Calculated properties

With r2SCAN, we obtain for the (001) surface of Ba8SiO6 (I4/mmm) a surface energy of 0.34 J m-2.